Computed values

C4 Ga1 Ti6 (Pmmn) | r2SCAN | average volume per atom: 12.3 Å3/atom
As4 Be1 Ge2 Zn1 (I$\bar{4}$2m), Al interstitial defect | r²SCAN, against HSE06's band edges | deepest defect transition level, from the nearer of the VBM and CBM: 0.14 eV
Heusler Co$_2$MnSi | r2SCAN | current spin polarization (I$_{maj}$ − I$_{min}$)/(I$_{maj}$ + I$_{min}$): 100 % | ħω_p (minimum over directions): 4.86 eV | maximum directional plasma frequency ω$_p$,max: 4.86 eV | ρλ: 12.7 10⁻¹⁶ Ω m² | (ρλ)_min (best transport axis): 12.7 10⁻¹⁶ Ω m² | resistivity scaling figure of merit ρ$_0$ × λ (worst axis): 12.7 10⁻¹⁶ Ω m²
C6 Co1 N6 Y1 (P6$_3$/mmc) | LDA | average volume per atom: 21.1 Å3/atom